Q: What does DFT (r2SCAN) give for Ag diffusion in bulk hcp Ru (remark: this method missed its lab check)?
A: The migration barrier of the pair of substitutional Ag and a vacancy on Ru sites is 2.36 eV.